DFT results

a free-standing (101) film of 6 cation layers cut from tetragonal (P42/nmc) ZrO2 (indexed on a 3.6 × 3.6 × 5.2 Å cell, with 2 H2O taken up on each face, doped with 2 Gd for Zr and 1 O vacancy per 45 Å² cell, dopants in the middle layers) was studied in r2SCAN+rVV10 (remark: not checked against measurements), where its mean change on doping in the bond vectors of cation layer 1, counted from the surface, mean of both faces equals 0.08 Å, its mean change on doping in the bond vectors of cation layer 2, counted from the surface, mean of both faces equals 0.25 Å and its mean change on doping in the bond vectors of cation layer 3, counted from the surface, mean of both faces equals 0.23 Å.

Within r2SCAN+rVV10, a free-standing (-111) film of 6 cation layers cut from monoclinic (P21/c) ZrO2 (bare, doped with 2 Nd for Zr and 1 O vacancy per 44 Å² cell, dopants in the outermost cation layer) (remark: not checked against measurements) is found to have a dopant-induced mean bond-vector change of cation layer 1 (layers counted from the face near the dopants) of 0.51 Å, a dopant-induced mean bond-vector change of cation layer 2 (layers counted from the face near the dopants) of 0.08 Å, a dopant-induced mean bond-vector change of cation layer 3 (layers counted from the face near the dopants) of 0.02 Å, a dopant-induced mean bond-vector change of cation layer 4 (layers counted from the face near the dopants) of 0.01 Å, a dopant-induced mean bond-vector change of cation layer 5 (layers counted from the face near the dopants) of 0.00 Å and a dopant-induced mean bond-vector change of cation layer 6 (layers counted from the face near the dopants) of 0.00 Å.

Within r2SCAN+rVV10, a free-standing (-111) film of 6 cation layers cut from monoclinic (P21/c) ZrO2 (with 2 H2O taken up on each face, doped with 2 N for O and 1 O vacancy per 44 Å² cell, dopants in the middle layers) (remark: not checked against measurements) is found to have a mean change on doping in the bond vectors of cation layer 1, counted from the surface, mean of both faces of 0.04 Å, a mean change on doping in the bond vectors of cation layer 2, counted from the surface, mean of both faces of 0.08 Å and a mean change on doping in the bond vectors of cation layer 3, counted from the surface, mean of both faces of 0.23 Å.

Within r2SCAN+rVV10, a free-standing (0001) film of 7 cation layers cut from wurtzite (P63mc) GaN (2×2 cell, with 3 × (OH⁻ added on the positive face and H⁺ added on the negative face), doped with 1 Al for Ga per 35 Å² cell, dopants in the outermost cation layer at the polarization's negative face) (remark: not checked against measurements) is found to have an average bond-vector change from doping in cation layer 1, counting from the positively polarized face of 0.00 Å, an average bond-vector change from doping in cation layer 2, counting from the positively polarized face of 0.00 Å, an average bond-vector change from doping in cation layer 3, counting from the positively polarized face of 0.00 Å, an average bond-vector change from doping in cation layer 4, counting from the positively polarized face of 0.00 Å, an average bond-vector change from doping in cation layer 5, counting from the positively polarized face of 0.00 Å and an average bond-vector change from doping in cation layer 6, counting from the positively polarized face of 0.01 Å.

Within r2SCAN+rVV10, an isolated slab with 6 metal-atom layers built from bulk P21/c HfO2 in the (001) orientation (2×1, bare, 1 Al for Hf and 1 interstitial H per cell (53 Å²), dopants in the cation layer just beneath the outermost one) (remark: not checked against measurements) is found to have a dopant-induced mean bond-vector change of cation layer 1 (layers counted from the face near the dopants) of 0.15 Å, a dopant-induced mean bond-vector change of cation layer 2 (layers counted from the face near the dopants) of 0.20 Å, a dopant-induced mean bond-vector change of cation layer 3 (layers counted from the face near the dopants) of 0.04 Å, a dopant-induced mean bond-vector change of cation layer 4 (layers counted from the face near the dopants) of 0.01 Å, a dopant-induced mean bond-vector change of cation layer 5 (layers counted from the face near the dopants) of 0.00 Å and a dopant-induced mean bond-vector change of cation layer 6 (layers counted from the face near the dopants) of 0.00 Å.

a freestanding (101)-oriented tetragonal Hf0.5Zr0.5O2 (P42/nmc) thin film with a thickness of 6 cation layers (hkl for a, b, c = 3.6, 3.6, 5.2 Å, Hf and Zr on alternating planes, no adsorbates, 2 Dy_Hf and 1 V_O in each 45 Å² surface cell, dopants in the first subsurface cation layer) was studied in r2SCAN+rVV10 (remark: not checked against measurements), where its dopant-induced mean bond-vector change of cation layer 1 (layers counted from the face near the dopants) equals 0.52 Å, its dopant-induced mean bond-vector change of cation layer 2 (layers counted from the face near the dopants) equals 0.32 Å, its dopant-induced mean bond-vector change of cation layer 3 (layers counted from the face near the dopants) equals 0.11 Å, its dopant-induced mean bond-vector change of cation layer 4 (layers counted from the face near the dopants) equals 0.06 Å, its dopant-induced mean bond-vector change of cation layer 5 (layers counted from the face near the dopants) equals 0.03 Å and its dopant-induced mean bond-vector change of cation layer 6 (layers counted from the face near the dopants) equals 0.02 Å.

a polar o-phase (Pca21) Hf0.5Zr0.5O2 (001) film with 6 layers of metal ions and vacuum on both sides (polar axis c, Hf and Zr in alternate planes, 1×2 cell, with 2 × (OH⁻ added on the positive face and H⁺ added on the negative face), doped with 1 Ce for Hf per 53 Å² cell, dopants in the outermost cation layer at the polarization's positive face) was studied in r2SCAN+rVV10 (remark: not checked against measurements), where its average bond-vector change from doping in cation layer 1, counting from the positively polarized face equals 0.16 Å, its average bond-vector change from doping in cation layer 2, counting from the positively polarized face equals 0.08 Å, its average bond-vector change from doping in cation layer 3, counting from the positively polarized face equals 0.03 Å, its average bond-vector change from doping in cation layer 4, counting from the positively polarized face equals 0.01 Å, its average bond-vector change from doping in cation layer 5, counting from the positively polarized face equals 0.00 Å and its average bond-vector change from doping in cation layer 6, counting from the positively polarized face equals 0.00 Å.

Within r2SCAN+rVV10, a free-standing (01-12) film of 8 cation layers cut from α (corundum, R-3c) Al2O3 (indexed on a 4.8 × 4.8 × 13.0 Å cell, 2×2 cell, bare, doped with 1 Y for Al per 97 Å² cell, dopants in the outermost cation layer) (remark: not checked against measurements) is found to have a dopant-induced mean bond-vector change of cation layer 1 (layers counted from the face near the dopants) of 0.14 Å, a dopant-induced mean bond-vector change of cation layer 2 (layers counted from the face near the dopants) of 0.06 Å, a dopant-induced mean bond-vector change of cation layer 3 (layers counted from the face near the dopants) of 0.02 Å, a dopant-induced mean bond-vector change of cation layer 4 (layers counted from the face near the dopants) of 0.01 Å, a dopant-induced mean bond-vector change of cation layer 5 (layers counted from the face near the dopants) of 0.00 Å and a dopant-induced mean bond-vector change of cation layer 6 (layers counted from the face near the dopants) of 0.00 Å.

Within r2SCAN+rVV10, a freestanding (101)-oriented tetragonal HfO2 (P42/nmc) thin film with a thickness of 6 cation layers (indexed on a 3.6 × 3.6 × 5.2 Å cell, with 2 H2O taken up on each face, doped with 1 Si for Hf per 45 Å² cell, dopants in the outermost cation layer at the face with the lower vacuum level before doping) (remark: not checked against measurements; includes the doped film's leaving its phase; sensitive to the arrangement of H) is found to have a mean change on doping in the bond vectors of cation layer 1, counted from the face with the higher vacuum level before doping of 0.08 Å, a mean change on doping in the bond vectors of cation layer 2, counted from the face with the higher vacuum level before doping of 0.19 Å, a mean change on doping in the bond vectors of cation layer 3, counted from the face with the higher vacuum level before doping of 0.36 Å, a mean change on doping in the bond vectors of cation layer 4, counted from the face with the higher vacuum level before doping of 0.46 Å, a mean change on doping in the bond vectors of cation layer 5, counted from the face with the higher vacuum level before doping of 0.51 Å and a mean change on doping in the bond vectors of cation layer 6, counted from the face with the higher vacuum level before doping of 0.71 Å.

a free-standing (111) film of 6 cation layers cut from polar orthorhombic (Pca21) Hf0.5Zr0.5O2 (polar axis c, Hf and Zr in alternate planes, with 1 × (OH⁻ added on the positive face and H⁺ added on the negative face), doped with 2 Gd for Hf and 1 O vacancy per 45 Å² cell, dopants in the outermost cation layer at the polarization's positive face) was studied in r2SCAN+rVV10 (remark: not checked against measurements; includes a lasting rearrangement of the host), where its average bond-vector change from doping in cation layer 1, counting from the positively polarized face equals 0.53 Å, its average bond-vector change from doping in cation layer 2, counting from the positively polarized face equals 0.11 Å, its average bond-vector change from doping in cation layer 3, counting from the positively polarized face equals 0.03 Å, its average bond-vector change from doping in cation layer 4, counting from the positively polarized face equals 0.01 Å, its average bond-vector change from doping in cation layer 5, counting from the positively polarized face equals 0.00 Å and its average bond-vector change from doping in cation layer 6, counting from the positively polarized face equals 0.00 Å.

Within r2SCAN+rVV10, a polar o-phase (Pca21) ZrO2 (111) film with 6 layers of metal ions and vacuum on both sides (polar axis c, 1 × (OH⁻ on +P face, H⁺ on −P face) per 46 Å² cell, 2 Al on Zr sites and 1 O vacancy per cell, dopants in the central cation layers) (remark: not checked against measurements) is found to have an average bond-vector change from doping in cation layer 1, counting from the positively polarized face of 0.02 Å, an average bond-vector change from doping in cation layer 2, counting from the positively polarized face of 0.09 Å, an average bond-vector change from doping in cation layer 3, counting from the positively polarized face of 0.57 Å, an average bond-vector change from doping in cation layer 4, counting from the positively polarized face of 0.58 Å, an average bond-vector change from doping in cation layer 5, counting from the positively polarized face of 0.35 Å and an average bond-vector change from doping in cation layer 6, counting from the positively polarized face of 0.18 Å.

a free-standing rutile (P42/mnm) SnO2(110) slab with 6 cation layers (2x1 cell, bare film, Al-doped at 2 Sn sites with 1 O vacancy, cell area 43 Å², dopants in the 2nd cation layer) was studied in r2SCAN+rVV10 (remark: not checked against measurements), where its dopant-induced mean bond-vector change of cation layer 1 (layers counted from the face near the dopants) equals 0.09 Å, its dopant-induced mean bond-vector change of cation layer 2 (layers counted from the face near the dopants) equals 0.55 Å, its dopant-induced mean bond-vector change of cation layer 3 (layers counted from the face near the dopants) equals 0.07 Å, its dopant-induced mean bond-vector change of cation layer 4 (layers counted from the face near the dopants) equals 0.01 Å, its dopant-induced mean bond-vector change of cation layer 5 (layers counted from the face near the dopants) equals 0.00 Å and its dopant-induced mean bond-vector change of cation layer 6 (layers counted from the face near the dopants) equals 0.01 Å.